r²SCAN+rVV10 run on N-adatom-decorated InN(0001)-(2×2) covered with H apart from the reacting site, reaction C2H5* + H* → C2H6(g) (recombinative desorption) at an adatom and the nearest rest atom (N-C2H5 and In-H), 1.30 nm² supercell finished: ZPVE correction to the activation barrier = -0.11 eV
HSE run on boron nitride (BN) [F-43m, no. 216], iron on the boron site, charge 0, spin 5/2, about Td symmetry, nucleus: B with 4 N at 1.54 to 1.57 Å, 5.13 Å from the atom with the most spin, mean of 12 alike (remark: in a test radical the isotropic part was over 25% off the all-electron value) finished: smallest-magnitude ¹¹B A-tensor principal component = 0.06 MHz, boron-11 HFC principal value (second largest in magnitude) = -0.08 MHz, principal ¹¹B hyperfine coupling constant with the largest absolute value = 0.53 MHz, core contribution to A_iso(¹¹B) = -0.03 MHz
PBEsol on HSE06 geometries run on ordered Hf0.5Zr0.5O2 [Pc, no. 7], hydrogen–aluminum complex (H_i–Al_Zr), polar orthorhombic phase, Hf and Zr in alternate (001) planes, charge -1, spin 1/2, about C1 symmetry, nucleus: Hf with 7 O at 2.06 to 2.24 Å, 3.45 Å from the atom with the most spin (remark: hardly checked against measurements for such a metal; this charge is never the stable one; the isotropic part lacks core polarization) finished: isotropic hyperfine coupling constant of ¹⁷⁷Hf = 30.1 MHz, ¹⁷⁷Hf anisotropic hyperfine parameter b (A∥ = a + 2b) = -0.87 MHz
TASK run on an O vacancy near the interface of amorphous Al2O3 on ZnO(11-20), 5.3 Å into the amorphous Al2O3 from interface 1, at a site bonded to 3 Al (remark: one site in one model; shallow levels aren't counted; includes a wider rearrangement of the stack; a lower structure may be missing) finished: stable charge state across the ZnO band gap = 2 e
r²SCAN on r²SCAN+rVV10 geometries run on bare TiN (100) substrate, surface Ti atom (bonded to 5 N, and to I of the adsorbate; 0.1 Å below the adsorbate-free surface's top heavy atom; one of 3 alike) beside reacted SiI4 (split into I3Si (on Ti) and I (on Ti)), adsorbate coverage of 0.86 per nm² (remark: other products may be lower) finished: ground-state Bader charge of Ti = 1.84 e, QTAIM charge of Ti in the presence of the core hole, including the hole's charge = 1.46 e, range (max − min) of Ti 2p3/2 shifts over like atoms in the initial-state approximation = 0.18 eV
HSE run on bixbyite indium sesquioxide, oxygen–gallium complex (O_i–Ga_In), ground-state configuration in each charge state (remark: not checked against measurements) finished: relaxation volume for q = +2, EF at the VBM = 6.8 Å^3, defect relaxation volume in charge state +2 at EF = E_CBM = 18.6 Å^3, minimum dE_f/dε over defect orientations for biaxial tensile strain in the (001) plane, q = +2, EF at the VBM = -145 meV/%, largest (most positive) strain derivative of the formation energy among defect orientations, (001) biaxial tension, charge state +2, Fermi level at the valence band maximum = 61 meV/%, dE_f/dε for uniaxial stress ∥ [110] (ε > 0 in tension, q = +2, EF = E_VBM, min. over orientations) = -69 meV/%, formation energy change per unit tensile strain under [110] uniaxial stress, highest value over orientations, q = +2, EF at the valence band maximum = 42 meV/%
ωB97M-V/SMD//B3LYP-D4 run on the aqueous cleavage of the Si-Ge bond of Si(OH)2-Ge on an edge of a ten-atom cage cut from silicon and capped with H, as on a (100) face, with Si elsewhere (a cluster model of SiGe) by F⁻, 3 further explicit waters, etchant at 1 mol/L, associative path (remark: this method missed its lab check) finished: ΔG of the reactant complex vs. separated reactants (25 °C) = 10.8 kJ mol⁻¹, ΔG of TS1 for Si-F bond formation at 25 °C with respect to the separate reactants = 34.1 kJ mol⁻¹, ΔG(INT1, adduct) at 25 °C relative to separated reactants = 9.4 kJ mol⁻¹, Gibbs free energy of TS2 (Si–Ge bond cleavage) relative to the separated reactants at 25 °C = 9.7 kJ mol⁻¹, free energy of intermediate 2, with the bond cleaved and a new group on the centre, relative to the isolated reactants at 25 °C = -8.9 kJ mol⁻¹, Gibbs free energy change at 25 °C from the isolated reactants to the third transition state (transfer of hydrogen) = 13.0 kJ mol⁻¹
PBEsol on HSE06 geometries run on beta-carborundum, silver on the silicon site, 3C polytype, charge 0, spin 3/2, about Td symmetry, nucleus: Si with 4 C at 1.88 to 1.89 Å, 6.18 Å from the atom with the most spin, mean of 12 alike (remark: the isotropic part lacks core polarization) finished: A_iso(²⁹Si) = -0.62 MHz, ²⁹Si anisotropic hyperfine parameter b (with A∥ = a + 2b) = -0.39 MHz
HSE06 on r²SCAN geometries run on gallium monophosphide (GaP) [F-43m, no. 216], interstitial Cu at the Ga core of the Lomer edge dislocation, Burgers vector 1/2⟨110⟩, line along ⟨110⟩, glide plane (001), core structure: 5/7 ring, one defect per 15.4 Å of line (remark: not checked against measurements; the crystal between the cell's cores is strongly sheared) finished: lowest-formation-energy charge state in the dislocation core, EF at midgap = 1 e, lowest-formation-energy charge state in the bulk crystal, EF at midgap = 1 e, +1/-1 charge-state transition energy in the bulk crystal, away from the dislocation, referenced to the bulk valence band edge = 2.07 eV
r²SCAN run on amorphous In-Ga-Zn oxide (In:Ga:Zn = 2:1:2), O atom (bonded to 2 In and 1 Ga; 2.88 Å from the defect) at interstitial H (charge +1; as a hydroxyl; nearest metals Zn at 2.5 Å, Zn at 2.5 Å, Ga at 2.5 Å, In at 2.7 Å and In at 3.2 Å) (remark: not checked against measurements; a learned potential made the glass; without the cell's charged background, about 0.2 eV higher per unit of positive charge; with the core hole its sign may differ) finished: O 1s binding energy shift without final-state effects, relative to the O average in the defect-free film = 0.05 eV, defect-induced initial-state shift in the O 1s binding energy of the same atom = 0.07 eV
PBEsol ΔSCF on r²SCAN+rVV10 geometries run on Ge(100)-2×1 surface saturated with H–Ge–Ge–OH dimers, all oriented the same way within a row, Si atom (in Cl5Si2; bonded to 3 Cl and Si) of the adsorbed product of the step O-H* + Si2Cl6 → O-Si(SiCl3)Cl2* + HCl (SiCl3 = trichlorosilyl), adsorbate coverage of 0.78 per nm² (remark: not checked against measurements; the product may have lower forms) finished: Si 2p3/2 binding energy shift relative to Si bonded to 3 Cl and Si in gas-phase Si2Cl6 = -1.33 eV
r²SCAN on r²SCAN+rVV10 geometries run on bare Ti(0001), surface Ti atom (bonded to H and 9 Ti, and to 2 O of the adsorbate; 0.1 Å below the adsorbate-free surface's top heavy atom) beside reacted HCOOH (split into CHO2 (on Ti) and H (on Ti)), coverage 0.84 per nm² (remark: other products may be lower) finished: ground-state Bader charge of Ti = 0.39 e, QTAIM charge of Ti in the presence of the core hole, including the hole's charge = -0.13 e
r²SCAN run on V2AlC [P63/mmc], Cl trapped at a vacancy of C, Cl next to 6 V finished: Cl vibrational energy ħω (lowest of three modes, frozen host lattice) = 48 meV, intermediate ħω of the three localized Cl modes in a rigid host lattice = 53 meV, ħω_max of the three Cl modes (fixed host) = 53 meV
r²SCAN run on Nb4N3 [I4/mmm, no. 139], gold on the nitrogen site, lowest-energy inequivalent site finished: Bader charge on Au = -1.33 e, local magnetic moment on Au = 0 μ_B, relaxation volume ΔV_rel = 18.0 Å^3, d_min(Au-Nb) = 2.48 Å, d_min(Au-N) = 3.10 Å
a mean-field microkinetic model on RPBE//rev-vdW-DF2 (worse than guessing on published processes) run on thermal ALD MoSi2 (substrate: hexagonal MoSi2(10-11), termination: Si, pulse order: MoO2Br2, Si2H6), doses: 10 Pa for 2 s then 100 Pa for 10 s, with 5 s purges (remark: this model missed its lab check; some by-products' volatility is assumed; saturation is unsure, as dense layers rebuild the surface; no growth of MoSi2, with solid SiO2 favoured; that may be false, as this functional puts deposition too far uphill) finished: net number of Mo atoms deposited per unit area per cycle at 400 °C = 0.022 atoms/nm², net number of Si atoms deposited per unit area per cycle at 400 °C = 0.043 atoms/nm²
HSE run on w-aluminium nitride, nitrogen–hafnium complex (N_i–Hf_Al), charge +1, spin 1/2, about C1 symmetry, nucleus: N with 1 N at 1.34 Å, 1 Al at 1.80 Å and 1 Hf at 2.05 Å, part of the defect and with the most spin finished: ¹⁴N isotropic hyperfine coupling constant = 23.3 MHz, ¹⁴N anisotropic hyperfine constant b (A∥ = a + 2b) = 29.4 MHz, CQ(¹⁴N) = -4.23 MHz, electric field gradient asymmetry parameter = 0.03, spin-up minus spin-down electron count in the atom's Voronoi cell = 0.559 electrons, s-orbital spin population in the atom's PAW sphere = 0.015 electrons
rev-vdW-DF2 run on Ru(acac)2(CO)2* → Ru(CH3C(O)CHC(CH2)O)(acac)(CO)2* + H* on Ru(10-15)/CH3 (4.1 CH3 per nm²), 1.69 nm² cell, acac: acetylacetonate finished: length of the breaking C-H bond in the transition state = 1.44 Å, magnitude of the TS imaginary frequency with the slab atoms held fixed = 893 1/cm, net adsorbate charge at the transition state from Bader analysis = -1.51 e, ZPE(TS) − ZPE(reactant state) = -0.17 eV
RPBE on r²SCAN geometries run on zirconium(IV) carbide (ZrC) [Fm-3m, no. 225], scandium diffusing by the vacancy mechanism, substituting for Zr, as a complex with a vacant Zr site (remark: not checked against measurements) finished: solute–vacancy binding energy (positive = attractive) = 0.84 eV
RPBE on r²SCAN geometries run on copper (Cu) [Fm-3m, no. 225], osmium diffusing by the vacancy mechanism, substituting for Cu, as a complex with a vacant Cu site (remark: the same calculation in r2SCAN missed its lab check on differences between solutes) finished: activation energy of diffusion with equilibrium vacancies = 2.39 eV, activation energy for diffusion with a frozen-in vacancy concentration = 1.43 eV
HSE06 on r²SCAN geometries run on amorphous In-Ga-Zn oxide (In:Ga:Zn = 1:3:6), Ga atom (bonded to 4 O; 3.72 Å from the defect) at an O vacancy holding one H (charge -1; as H on metal; the missing O was bonded to 1 Ga and 3 Zn; nearest metals Zn at 1.5 Å, Ga at 1.7 Å, Zn at 2.0 Å, Zn at 2.3 Å and Ga at 3.4 Å) (remark: such values missed their lab check; a learned potential made the glass; metals trap two of the electrons, and in HSE06 such forms are almost never as stable as charge +1) finished: ⁷¹Ga quadrupole coupling constant (C_Q) = 20.8 MHz
r²SCAN+rVV10 run on hydroxylated (101) face of α-cristobalite SiO2 with 4.9 OH nm⁻² present as single silanols, loss peak (mostly the O-H stretch of weakly hydrogen-bonded OH bonded to Si) in the infrared difference spectrum (after less before, reacting groups only, field normal to the surface, 20 cm-1 line width) of the step O-Ru(C5H5)* + HCOOH → O-Ru(O2CH)* + CpH (earlier: RuCp2 binds at O-H and loses Cp as CpH), 1.6 nm² surface cell (remark: not checked against measurements; the product may have lower forms) finished: IR band strength lost per cell, taken as that of one line with the same peak amplitude = 16 km/mol
HSE run on Mg on Ga's site with added H near the interface of Si3N4 on the polar faces of GaN, depth 3.2 Å in the GaN, Ga-polar (0001) face against Si3N4, interface 1 (remark: one site in one model; shallow levels aren't counted; its depth differs with its charge) finished: stable charge state across the GaN band gap = 0.00 e
HSE run on missing O atom near the interface of a HfO2 film on GaAs(110), 0.8 Å into the amorphous HfO2 from interface 1, the upper (110) face of GaAs against HfO2, at a site bonded to 1 Ga + 2 Hf (remark: one site in one model; a metastable level; the glass itself may hold the carrier; not converged with the cell's size; this method missed its lab check; includes rebonding) finished: ET,vert(-1→-2) − EV(GaAs) = 1.41 eV, E(q = -2, geometry of q = -1) − E(q = -2, relaxed geometry) = 0.37 eV, ET,vert(-2→-1) − EV(GaAs) = 0.67 eV, E(q = -1, geometry of q = -2) − E(q = -1, relaxed geometry) = 0.37 eV, ΔQ (-1/-2) = 4.1 amu^½ Å
B3LYP-D4/C-PCM run on intermediate in the aqueous cleavage of the Ge-Ge bond of GeH2(GeH3)-GeH3 (a cluster model of germanium) by OH⁻, 6 further explicit waters, etchant at 1 mol/L, direct path with no adduct; at this point: with the bond broken and a new group on the center finished: Ge-Ge bond distance (bond to the leaving group) = 4.230 Å, Ge-O bond length (entering group) = 1.841 Å, bond angle between the newly attached and departing groups = 51 degrees
r²SCAN on HSE06 geometries run on monoclinic hafnium dioxide [P21/c, no. 14], silicon–niobium complex (Si_Hf–Nb_Hf), charge 0, spin 1/2, about C1 symmetry, nucleus: Hf with 7 O at 2.05 to 2.25 Å, 3.42 Å from the atom with the most spin finished: spin-up minus spin-down electron count in the atom's Voronoi cell = 0.009 electrons
r²SCAN ΔSCF on r²SCAN+rVV10 geometries run on Si3N4(0001) (β phase, OH: 6.0 nm⁻², NH: 6.0 nm⁻²), C atom (in C12H33HfN4; bonded to 3 H and C; one of 4 alike) of reacted Hf(NEtMe)4 (turned into C12H33HfN4 (with H from the slab, on O)), adsorbate coverage of 0.67 per nm² (remark: not checked against measurements; the surface is metastable, as it has a lower form; other products may be lower) finished: carbon 1s core-electron binding energy shift (ΔCEBE) from the C site with 3 H and one C as bonded neighbours in an isolated TEMAH molecule = 0.30 eV, ΔEi of the C 1s level w.r.t. C bonded to 3 H and C in gaseous Hf(NEtMe)4 = 1.01 eV, final-state part of the C 1s binding-energy shift vs. C bonded to 3 H and C in gas-phase Hf(NEtMe)4 = -0.71 eV
harmonic transition-state theory on RPBE//rev-vdW-DF2 run on elementary step N2H4* ⟶ NH2NH* + H* on an Ir(211) surface precovered with hexafluoroacetylacetonate at 1.6 nm⁻², 1.82 nm² cell, hfac: hexafluoroacetylacetonate finished: log10 k_fwd (s⁻¹) at 200 °C = 3.8, log10 k_fwd (s⁻¹) at 300 °C = 5.4, log10 k_fwd (s⁻¹) at 400 °C = 6.5, log10 of the reverse rate constant in s⁻¹ at 300 °C, per site at unit coverages = 3.5
ωB97M-V on a saddle from the learned potential OrbMol-v2 run on the gas-phase silylation NbCp(CO)4 + SiH4 → Nb(SiH3)(CO)4 + CpH (remark: not checked against measurements; DFT didn't confirm this saddle) finished: singlet transition-state energy without ZPE relative to the free reactants = 318.8 kJ mol⁻¹
HSE06-D3(BJ)//r²SCAN+rVV10 run on clean Si(001)-2x1 with its in-plane lattice constant changed by +3.0%, neutral Sn atom on Si's site, 2.51 nm² supercell (remark: r2SCAN+rVV10 missed its lab check) finished: surface-layer segregation energy, referenced to the ninth layer, negative if favourable = -0.74 eV, E(layer 2) − E(layer 9) = -0.24 eV, segregation energy from layer 9 to layer 3 (between dimer rows), negative if favorable = -0.36 eV, layer-9-to-layer-3 segregation energy, beneath-dimer-row position, negative values favour segregation = 0.11 eV, E_seg, 9th → 4th layer, between dimer rows (negative if favorable) = -0.25 eV, E_seg, 9th → 4th layer, under a dimer row (negative if favorable) = 0.20 eV
ωB97X-D3(BJ) run on oxidative addition (OA) saddle point of the gas-phase reaction IrH(CO)3 + CH3OH → IrH2(CH3O)(CO)3, along the singlet reaction coordinate finished: absolute value of the imaginary frequency = 1416 1/cm, Hirshfeld charge of the first reactant fragment = 0.11 e
r²SCAN+rVV10 run on shorted capacitor of wurtzite Al0.67Sc0.33N (0001) on Mo(110) and under Ru(0001), 8 cation planes thick, ordered alloy with zigzag chains of the rarer cation, bcc Mo and hcp Ru strained to fit the film, abrupt single-domain model (remark: not checked against measurements; an energy is sensitive to the k-mesh) finished: energy difference between polarization states (up minus down) = -0.58 J/m2
r²SCAN run on ScN [Fm-3m], in shear on (111) along [11-2], other stresses relaxed (remark: not checked against measurements; approximate; only a few wavevectors were tested) finished: ideal strength (true stress, limited by phonon instability) = 15.0 GPa, critical engineering shear strain γc for the first lattice instability = 9.2 %